First-principles data

(0001) surface of α-quartz (SiO₂) with 9.7 geminal silanol groups per nm², surface O atom (bonded to H and Si, and to Al of the adsorbate; donating an H bond to O; 0.1 Å above the adsorbate-free surface's top heavy atom) beside intact adsorbed AlEt3, adsorbed at an areal density of 0.70/nm²; r2SCAN+rVV10; oxygen–hydrogen bond length: 0.99 angstrom; oxygen–silicon bond length: 1.67 angstrom; O–Al bond length to the adsorbate: 1.98 angstrom; d(H···O) of the donated H-bond: 1.84 angstrom
2H-aluminum nitride, point defect V_Al, total spin moment of 2 μB in the +1 charge state and 3 μB in the 0 charge state; DFT-r2SCAN (remark: may be a broken-symmetry spin state; such barriers missed their lab check, and real ones can be far lower); classical hole-capture energy barrier from the crossing of the configuration-coordinate curves, initial charge 0: 0.00 eV; hole capture barrier from Marcus theory (initial charge state 0): 0.00 eV
bare W(110) slab, reaction SiH(NMe2)3 → SiH(NMe2)2* + NMe2* (SiH(NMe2)3 = tris(dimethylamino)silane), at a gas pressure of 10 Pa, in a 1.13 nm² simulation cell; transition-state theory on rev-vdW-DF2//r2SCAN+rVV10 (remark: this method missed its lab check on sticking probabilities; with estimated vibrations); log10 k_fwd (k_fwd in s⁻¹, adsorbed reactant) at 250 °C: 11.6
aluminum (No. 225), substitutional Cu on the Al site at the maximum of the generalized stacking fault energy (GSFE) curve for 1/6[11-2] slip on the (111) plane; RPBE on r2SCAN geometries (remark: not checked against measurements); ΔE_seg (site adjacent to the fault plane, nearest position, negative = segregation favored): 0.015 eV; ΔE_seg (most favorable site near the fault, negative = segregation favored): -0.018 eV
orthorhombic (Pca2_1) Hf₀.₅Zr₀.₅O₂(001) ferroelectric capacitor with Au(111) electrodes at zero bias, 8 cation planes thick, ordered alloy, fcc Au strained to fit the film, abrupt single-domain model, polarization counted from cubic fluorite, at the interface that the polarization points away from; r2SCAN+rVV10 (remark: not checked against measurements; an electrode reconstructed; the film reconstructed here); d(outermost film cations–first electrode plane): 3.29 angstrom; first-layer buckling of the electrode: 0.10 angstrom; σ_Bader (electrode half next to the interface): 1.79 e/nm²; average atoms-in-molecules (AIM) charge q(O) of the film's outermost oxygen: -1.21 e; z(outermost O) − z(outermost cations) in the film (z pointing outward): 1.23 angstrom
aqueous conversion of [RuF3(OH)(H2O)2] (octahedral, triplet) to [RuF3(OH)(H2O)2] (octahedral, singlet); LC-ωPBE-D3(BJ)/SMD//B3LYP-D4 with no outer waters (remark: not checked against measurements); standard Gibbs free energy change at 25 °C: 85.8 kJ mol⁻¹
WF₆ adsorbed on the clean GaAs(110) surface, undissociated, 0.74 molecules/nm²; rev-vdW-DF2//r2SCAN+rVV10 (remark: the same calculation in r2SCAN+rVV10 missed its lab check); E_ad (negative values indicate attraction to the surface): -0.33 eV
amorphous oxide of In and Ga in the atomic ratio 1:2, Ga atom (bonded to 4 O; 3.43 Å from the defect) at an O vacancy (charge 0; the missing O was bonded to 1 In and 2 Ga; nearest metals Ga at 1.4 Å, Ga at 2.0 Å, In at 2.1 Å, Ga at 3.4 Å and Ga at 3.4 Å); DFT-r2SCAN (remark: not checked against measurements; a learned potential made the glass; with the core hole its sign may differ); Ga 1s XPS binding energy shift (initial-state approximation) referenced to the mean of all Ga sites in the defect-free film: 0.42 eV; initial-state contribution to the Ga 1s binding energy shift, referenced to the same atom with no defect present: 0.27 eV
AlCl₃ on the 2×1 Ge(100) surface, each dimer half SH- and half H-terminated, with the SH ends all on one side of the row, undissociated, 0.78 molecules/nm²; HSE06-D3//r2SCAN+rVV10 (remark: not checked against measurements); ΔE_ads relative to ½ Al₂Cl₆(g): -0.78 eV
second intermediate in the aqueous cleavage of the Al-O bond of Al(OH)2(H2O)-OSi(OH)3 (a cluster model of a silicate of Al) by F⁻, 3 further explicit waters, etchant at 1 mol/L, a path on which the metal first binds the new group; at this point: with the bond whole and a new group other than water on the metal; B3LYP-D4/C-PCM; Al-O bond distance (bond to the leaving group): 2.128 angstrom; Al-F bond length (entering group): 1.780 angstrom; angle between the newly bound group and the leaving group at the reaction center: 180 °
amorphous Al2O3 with 7.2 OH per nm², reaction InCp → In* + C5H5* (InCp = (cyclopentadienyl)indium), 1.11 nm² cell, gas at 10 Pa; transition-state theory on optB88-vdW//r2SCAN+rVV10 (remark: r2SCAN+rVV10 missed its lab check on sticking probabilities; a higher saddle may lie on the way; one patch of a glass that a learned potential made; other bonds change too; the adsorbed molecule has a nearly broken bond; the product can fall back, so it assumes a further step that takes 1 s; the slab has a lower form; with estimated vibrations); log₁₀ of the net reaction rate per surface site (s⁻¹) at 150 °C, side reactions ignored: -11.4; log₁₀ of the net reaction rate per surface site (s⁻¹) at 250 °C, side reactions ignored: -11.6; log₁₀ of the net reaction rate per surface site (s⁻¹) at 350 °C, side reactions ignored: -11.7; log₁₀ of the net reaction rate per surface site (s⁻¹) at 450 °C, side reactions ignored: -11.9
gaseous InFBr, name: bromofluoroindium; binary-encounter-Bethe (BEB) theory on Hartree-Fock orbitals with an ωB97M-V threshold (remark: not checked against measurements); total ionisation cross section σ_ion for 10 eV electrons: 0.0658 Å²; total ionisation cross section σ_ion for 12 eV electrons: 0.364 Å²; total ionisation cross section σ_ion for 15 eV electrons: 1.49 Å²; total ionisation cross section σ_ion for 20 eV electrons: 3.39 Å²; total ionisation cross section σ_ion for 30 eV electrons: 5.77 Å²; total ionisation cross section σ_ion for 50 eV electrons: 7.88 Å²
CuAu-I ordered In₀.₅Ga₀.₅As (No. 115), point defect Asᵢ, alloy with ordered site occupancies, energetically preferred defect structure taken separately for each charge; DFT-r2SCAN (remark: not checked against measurements); lowest eigenvalue of the elastic dipole tensor in charge state +1, with the Fermi level at the VBM (positive for lattice expansion): 6.5 eV; intermediate principal value of the force dipole tensor (elastic dipole, positive for dilation of the crystal) in the +1 charge state, E_F at the valence band top: 10.9 eV; largest principal value of the elastic dipole tensor in charge state +1 with the Fermi level at the VBM (positive for lattice expansion): 20.7 eV
the reaction MoO(HCl)(NH2)* → MoO(NH2)* + HCl* on Mo/N-terminated β-Mo2N(001); optB88-vdW//rev-vdW-DF2 (remark: this method puts whole depositions too far uphill); reaction energy at infinite separation of the adsorbed species: -0.82 eV
gas-phase dissociative ionization e⁻ + Ga(vinyl) → Ga + C2H3⁺ + 2 e⁻; B2GP-PLYP-D3(BJ)//ωB97X-D3(BJ) (remark: not checked against measurements); thermochemical threshold at 0 K: 11.65 eV
single interstitial Al atom in a-TeO₂, ensemble mean over amorphous models, lowest-energy site in each; HSE06 on r2SCAN geometries (remark: not checked against measurements; a learned potential made the glass; a charge between them is left out, as it didn't stay on the guest); charge-state transition level (3+/+) referenced to the VBM: 2.31 eV
single Pd adatom on free-standing graphene with a divacancy whose reconstruction gives three five-membered and three seven-membered rings, activated state for permeation through the membrane; r2SCAN+rVV10; distance from the sheet's mid-plane: 0.08 angstrom; Pd Bader charge: 0.56 e; m_Hirshfeld(Pd): 0.00 Bohr magnetons; net magnetic moment (spin): 0 Bohr magnetons; nearest-neighbour Pd–C distance: 1.94 angstrom; ΔE_def(sheet): 9.38 eV
CuAu-ordered Ga₀.₅Al₀.₅As (No. 115), point defect Ta_Ga, chemically ordered alloy, elemental reservoirs (Δμ_i = 0 for all species); r2SCAN with HSE06 band edges (remark: not checked against measurements); defect formation energy at mid-gap: 2.36 eV; ground-state defect charge for E_F − E_V = E_g/2: 0.00 e
gaseous AlC9H19N2, the monomer of Al2(C7H13N2)2(Me)4 (C7H13N2 has SMILES CC(C)[N-]C1=NCCC1), from the crystal with space group P21/c, 2 formula units per primitive cell; rev-vdW-DF2; net dipole moment: 3.90 D; lowest harmonic wavenumber: 27 cm⁻¹
zinc-blende-type Al₀.₆₇Sc₀.₃₃N alloyed with Y at a cation fraction of 8.33%, fully relaxed, single Al₂₈Sc₁₆Y₄N₄₈ SQS; DFT-r2SCAN (remark: not checked against measurements); cell length a: 4.609 angstrom
substitutional Fe on the Mo site with an adjacent H adatom in freestanding single-layer 2H-MoS₂; r2SCAN+rVV10; charge state with the lowest formation energy at midgap E_F: 0.00 e
amorphous In₂O₃, In atom (bonded to 5 O; 3.68 Å from the defect) at interstitial H (charge +1; as a hydroxyl; nearest metals In at 2.7 Å, In at 2.8 Å, In at 3.1 Å, In at 3.2 Å and In at 3.2 Å); HSE06 on r2SCAN geometries (remark: such values missed their lab check, which had only other elements; a learned potential made the glass; includes a lasting rearrangement of the glass); ¹¹⁵In NQCC (C_Q): -209 MHz
oxygen vacancy point defect in non-crystalline Ga₂O₃, site-averaged; DFT-HSE06 (remark: a learned potential made the glass; not checked against measurements; the RPA puts such levels lower in energy); charge-state transition level (2+/0) under the CBM: 0.58 eV; (+2/0) charge transition level below the conduction band minimum, after any downhill hop in each charge state: 0.38 eV; ε(+2/0) referenced downward from E_CBM, both charge states constrained to one site: 0.75 eV
amorphous oxide of In and Zn in the atomic ratio 1:3, Zn atom (bonded to 4 O at 1.94 to 2.04 Å), quenched sample no. 2, free of defects; DFT-r2SCAN (remark: such values missed their lab check; a learned potential made the glass); nuclear quadrupole coupling constant C_Q of ⁶⁷Zn: 14.9 MHz; electric-field-gradient (EFG) asymmetry η: 0.50
bare Mo(110), reaction Mo(CO)6 → Mo(CO)5* + CO* at a full inhibitor layer of butylphosphonic acid (bound by BuPO3H2 → PC4H10O3* + ½ H2; 5.9 per nm²), 1.54 nm² cell, gas at 10 Pa; transition-state theory on optB88-vdW//r2SCAN+rVV10 (remark: not checked against measurements; a surface atom is drawn up, over an unknown barrier; from a constrained structure, not a true saddle; its electronic state is in doubt; the final products' energy is unknown; the inhibitors move aside, over an unknown barrier; with estimated vibrations); log₁₀ of the net reaction rate per surface site (s⁻¹) at 150 °C, side reactions ignored: -86.4; log₁₀ of the net reaction rate per surface site (s⁻¹) at 250 °C, side reactions ignored: -70.6; log₁₀ of the net reaction rate per surface site (s⁻¹) at 350 °C, side reactions ignored: -59.8
an isolated pair of neutral Nb and Re atoms, lowest electronic state found, relative to the separate atoms; scalar-relativistic CCSD(T) (remark: not checked against measurements; lacks spin-orbit coupling, which matters here; less sure, as one determinant describes the pair poorly); potential energy of interaction with the atoms 1.1 Å apart: 129.3 eV; potential energy of interaction with the atoms 1.2 Å apart: 75.74 eV; potential energy of interaction with the atoms 1.3 Å apart: 42.75 eV; potential energy of interaction with the atoms 1.4 Å apart: 22.39 eV; potential energy of interaction with the atoms 1.5 Å apart: 9.983 eV; potential energy of interaction with the atoms 2 Å apart: -4.416 eV
I atom transfer from adsorbed AlClI₂ to the Al-terminated Al₃Ti(110) surface, leaving AlClI*; rev-vdW-DF2 (remark: this method missed its lab check); barrier height from the adsorbed reactant to the transition state: 0.05 eV; transition-state energy relative to the gas-phase reactant: -2.28 eV
Al₃Ni₅ (No. 65), site-exchange disorder, S_LRO = 0.76, versus 1 for the ordered crystal and 0 for random site occupancy, static ions, orientational average; LDA + Kubo-Greenwood on PBEsol geometries (remark: not checked against measurements; a cell changed shape, which a film might not allow); residual (zero-temperature) resistivity: 77.3 uOhm cm
AuGaZr (No. 187), after r2SCAN structural relaxation; DFT-r2SCAN; ⟨v_F⟩: 4.13 ×10⁵ m/s
amorphous Ta₂O₅ surface with an OH density of 4.7 nm⁻², reaction O-H* + Ru(EtCp)(dmpd) → O-Ru(EtCp)* + Hdmpd (Ru(EtCp)(dmpd) = (2,4-dimethylpentadienyl)(ethylcyclopentadienyl)ruthenium), A = 1.27 nm² per cell; optB88-vdW//r2SCAN+rVV10 (remark: not checked against measurements; one patch of a glass that a learned potential made; the slab has a lower form); energy of the adsorbed products relative to the separated reactants: -1.23 eV; net reaction energy with reactants and products at infinite separation: 0.76 eV; E(separated products) − E(separated reactants), with the surface annealed: -0.08 eV; reaction energy for desorption of the gaseous product: 1.99 eV
WSi2 (I4/mmm), In migration by the vacancy mechanism, on Si's site, paired with a vacancy of Si; RPBE on r2SCAN geometries (remark: not checked against measurements; may not be converged with the cell's size); impurity–vacancy binding energy (positive if attractive): 0.23 eV
bare Ru(0001), bis(ethylcyclopentadienyl)ruthenium adsorbed on a full inhibitor layer of thiophene (bound by thiophene → C4H4S*; 2.5 per nm²), 1.57 nm² cell; transition-state theory on optB88-vdW//r2SCAN+rVV10 (remark: not checked against measurements; with estimated vibrations); Arrhenius activation energy of molecular desorption at 250 °C: 1.03 eV; log10 of the rate coefficient for molecular desorption in s⁻¹ at 150 °C: 6.0; log10 of the rate coefficient for molecular desorption in s⁻¹ at 250 °C: 8.4; log10 of the rate coefficient for molecular desorption in s⁻¹ at 350 °C: 9.9